Formula  Space group  Case  Method  Remark  Formation enthalpy [eV]
monoclinic Ta2W3Mo2  C2/m, No. 12  neutral Ta antisite on the W site (Ta_W) (14-fold site), 28-atom supercell, elemental reference states  AM05  doubtful: it includes the strain energy of another functional's geometry  -0.21
trigonal SrSiV2O8  P-3, No. 147  neutral O vacancy (Vac_O) (3-fold site), 36-atom supercell, elemental reference states  HSE06  doubtful: it includes the strain energy of another functional's geometry  3.55
monoclinic In3GaAl2P6  Pm, No. 6  neutral P vacancy (V_P) (site 6 of 6), 24-atom supercell, elemental reference states  PBEsol  doubtful  3.40
spinel CdIn2O4  -  neutral interstitial Ti atom (Ti_i), 28-atom supercell, elemental reference states  HSE06  doubtful: it includes the strain energy of another functional's geometry  1.72
tetragonal W3Mo  I4/mmm, No. 139  neutral W vacancy (V_W) (site 1 of 3), tungsten-rich, 32 atoms/cell  PBEsol  -  3.49
tetragonal BaPdCuSb2  P4/nmm, No. 129  neutral interstitial C atom (C_i), 30-atom supercell, elemental reference states  PBEsol  -  2.92
rhombohedral CaAuAl4Ge2  R-3m, No. 166  neutral Ge vacancy (V_Ge), 32-atom supercell, elemental reference states  r²SCAN  -  2.19
monoclinic In3AlAs4  Pm, No. 6  neutral As antisite on the Al site (As_Al) (site 2 of 2), 32-atom supercell, elemental reference states  HSE06  doubtful: it includes the strain energy of another functional's geometry  2.74
In5Al2As7  P1  neutral Al vacancy (site 2 of 2), 28-atom cell, from the pure elements  PBEsol  -  3.51
hexagonal La6RhZn2  P-62m, No. 189  neutral Rh self-interstitial (Rh_i), 27-atom supercell, elemental reference states  AM05  doubtful: it includes the strain energy of another functional's geometry  -1.20
rhombohedral Ti2ZrMoC4  R3m, No. 160  neutral C vacancy (V_C) (next to 3 Mo and 3 Ti), 32-atom supercell, elemental reference states  BLYP  doubtful: it includes the strain energy of another functional's geometry  -0.18
rhombohedral Cd6S5Se  R3, No. 146  neutral S self-interstitial (S_i), 24-atom supercell, elemental reference states  PET-MAD-S 1.6+D3(BJ) (machine-learned potential)  -  1.22